First-principles data

| compound | symmetry | system | method | remark | result |
|---|---|---|---|---|---|
| NdZnIn | P63/mmc | - | r2SCAN | - | average volume per atom 24.5 Å³/atom |
| Mo3P | C2/m | - | r2SCAN | - | net spin moment 0.00 μB/atom |
| Y2CSe | R-3m | - | r2SCAN+rVV10 | - | average volume per atom 20.0 Å³/atom |
| FeCo8 | I4/mmm | (301) surface | RPBE | on (301), C next to Co, O to Co and Fe | RPBE energy barrier for dissociative chemisorption of CO(g) 0.91 eV; DFT-RPBE CO dissociation barrier relative to the adsorbed molecule 2.32 eV; transition-state energy E_TS for dissociative adsorption of CO with the RPBE functional 0.91 eV; dissociative chemisorption energy of CO with fragments on neighbouring sites at the RPBE level -0.54 eV |
| TiIrBe2 | Fm-3m | - | r2SCAN | - | bulk modulus B 201 GPa |
| Bi2Sn2S5 | P-3m1 | - | G0W0 with spin-orbit coupling | - | computed E_g 0.42 eV |
| Ti3GaO | Cmcm | - | r2SCAN | - | formation energy -1.46 eV atom⁻¹ |
| Zr2AlN | P63/mmc | (10-10) surface | r2SCAN | - | γ_surf 1.61 J/m² |
| Ca7BeTi8Te8O48 | P312 | - | HSEsol | - | formation energy -2.31 eV atom⁻¹ |
| Na7Ti16O32 | I-42m | - | r2SCAN | - | formation energy -3.01 eV atom⁻¹ |
| Ti3Cl | Cmcm | NM calculation | r2SCAN | - | average volume per atom 15.2 Å³/atom |
| MgCrO4 | Cmcm | - | r2SCAN | - | shear modulus of elasticity 48 GPa; Young's modulus of elasticity 118 GPa |
| ScNb3O9 | P2_1/m | - | HSE06 | - | average volume per atom 13.0 Å³/atom |
| MgAu2 | Cmcm | - | r2SCAN | - | net spin moment 0.00 μB/atom |
| Pd2AgBi | Fm-3m | H in an interstitial position | r2SCAN | - | binding energy of an extra hydrogen atom to the host lattice -0.56 eV; volume occupied by a single inserted H atom 6.1 Å³; net spin moment change of the simulation cell after inserting one hydrogen atom 0.00 Bohr magnetons |
| GeV2O6 (110) surface | P4_2/mnm | - | r2SCAN | - | γ_surf 0.61 J/m² |
| Pt2Ga3 (01-11) surface | P-3m1 | - | the study of adsorption in HSE06+D4 (starting from r2SCAN's structures) | - | CO adsorption energy (HSE06+D4) -0.98 eV |
| Mn2Fe | I4/mmm | - | r2SCAN | - | net spin moment 0.00 μB/atom |
| Tb4P3 | R-3m | - | r2SCAN+D4 | - | elongation of the Wulff polyhedron 1; flatness of the equilibrium crystal habit 1.17; Wulff-averaged surface energy 0.96 J/m²; energy of formation for a particle 5 nanometres in size -1.378 eV atom⁻¹ |
| YCu3S3 | R-3 | - | HSE06 | - | HSE06 bulk modulus 75 GPa; shear modulus calculated with the HSE06 hybrid functional 39 GPa; HSE06 Young's modulus 99 GPa |
| Rb2CuTaS4 | Fddd | - | derived from HSE06, and from the study of self-trapping (r2SCAN, with the carrier's self-interaction removed), with any spin-orbit correction | - | computed conduction band minimum relative to the small hole polaron level, with any spin-orbit correction to E_g 2.80 eV |
| ZrV2C | Cmmm | (110) surface | r2SCAN+rVV10 | - | γ_surf 2.68 J/m² |
| orthorhombic Ca2Si | Pnma | - | r2SCAN+rVV10 | - | average volume per atom 27.2 Å³/atom |
| KDyO2 | R-3m | - | optB86b-vdW | - | formation energy -2.97 eV atom⁻¹ |
| ordered Sn0.75Si0.25 (210) surface | P-4m2 | - | r2SCAN+rVV10 | - | γ_surf 0.87 J/m² |
| Cu2CdSiSe3S | Cm | (010) surface | r2SCAN | on (010), C next to Cd and Cu, H to Se | r2SCAN dissociative adsorption energy of CH4 (adjacent fragments) 1.02 eV |
| K4ZrSe4 | P4_2/nmc | - | r2SCAN+rVV10 | - | relative area of the {001} form in the equilibrium morphology 1.5 % |
| NiMo17N36 | R3m | - | r2SCAN | - | net spin moment 0.00 μB/atom |
| Sc2Co5B4 (111) surface | Pbam | - | r2SCAN | - | electron work function 3.56 eV |
| TmFe2B2 | I4/mmm | (116) surface | r2SCAN | - | electron work function 3.44 eV |
| Pb2Pa2O7 | Cmmm | - | r2SCAN | - | calculated density 9.63 g/cc; E_compound − E_competing phases 24 meV/atom; cohesion energy 6.36 eV atom⁻¹ |
| TlWCl6 | Cm | - | r2SCAN | - | calculated density 4.17 g/cc; E_compound − E_competing phases 9 meV/atom; cohesion energy 3.35 eV atom⁻¹ |